We ran HSE06 on a regular Si-O bond near the interface of SiO2 on Si(001) (0.7 Å into the amorphous SiO2 from interface 1, total charge 0, reaction: among the atoms of Si-O + H2O, a step that breaks O-H and forms Si-O and O-H) (remark: one path at one site in one model; not checked against measurements) and found that its relative energy of the final state (zero: separated neutral site and H₂O gas molecule) is 1.17 eV.